- CdSe$_{2}$O$_{5}$ (C2/c, #15): r²SCAN G 16 GPa, Young's modulus 41 GPa